hexagonal TiO₃ (P6₃22, No. 182), keeping the IrO₃ lattice by MN15-L => average DOS within approximately ±0.2 eV of the Fermi level 0.143 states/eV per atom, spin polarisation near the Fermi level -100 %, largest local magnetic moment (spin contribution) 0.706 μ_B
tetragonal Si₅C₃Ge₂ (I4̄m2, No. 119), under biaxial strain of +1.6% in the (001) plane, other dimensions fixed by optB88-vdW => average DOS within approximately ±0.2 eV of the Fermi level 0.163 states/eV per atom
tetragonal TaVIr₂ (I4̄m2, No. 119) by DFT-HSE06 => average DOS within approximately ±0.2 eV of the Fermi level 0.534 states/eV per atom, average v_F 4.257 10⁵ m/s, Voigt–Reuss–Hill shear modulus 84.46 GPa, E_VRH 232.1 GPa, elastic stiffness c11 390.2 GPa, elastic stiffness c12 333.8 GPa
cubic CuGaGe (F4̄3m, No. 216) by DFT (LDA) => average DOS within approximately ±0.2 eV of the Fermi level 0.318 states/eV per atom, average v_F 11.11 10⁵ m/s
tetragonal Mg₂YSnN (P4/mmm, No. 123) by DFT-HSE06 => average DOS within approximately ±0.2 eV of the Fermi level 0.061 states/eV per atom
rhombohedral GaAlNAs (R3m, No. 160) by DFT-HSE06 => average DOS within approximately ±0.2 eV of the Fermi level 0.112 states/eV per atom
AlInGa2N2As2 (Pm) by DFT-PBEsol => average DOS within approximately ±0.2 eV of the Fermi level 0.027 states/eV per atom
orthorhombic LaYPtRh (Amm2, No. 38) by optPBE-vdW => average DOS within approximately ±0.2 eV of the Fermi level 0.536 states/eV per atom, average v_F 4.853 10⁵ m/s
cubic HfRuNiAl (F4̄3m, No. 216) by DFT (LDA) => average DOS within approximately ±0.2 eV of the Fermi level 0.642 states/eV per atom, average v_F 4.107 10⁵ m/s
IrLiIn2 (Fm-3m) by DFT-PBEsol => average DOS within approximately ±0.2 eV of the Fermi level 0.364 states/eV per atom, average v_F 8.957 10⁵ m/s, ħω_p (directional average) 6.952 eV, direction-averaged ρλ 9.605 10⁻¹⁶ Ω m²
rhombohedral LaFeO3 (R-3c), +2.4% biaxial strain in the (0001) plane by BEEF-vdW => average DOS within approximately ±0.2 eV of the Fermi level 0.525 states/eV per atom, spin polarisation near the Fermi level -49.38 %, largest local magnetic moment (spin contribution) 3.348 μ_B, E_strain 8.225 meV atom⁻¹, mean in-plane normal stress in the tension-positive convention 5.275 GPa; vs experiment: unstrained LaFeO3 (Pnma): ordered moment = 4.6 μB (for Fe)
trigonal InAlNSb (P3m1, No. 156) by DFT-PBEsol (remark: doubtful) => average DOS within approximately ±0.2 eV of the Fermi level 0.196 states/eV per atom, average v_F 5.131 10⁵ m/s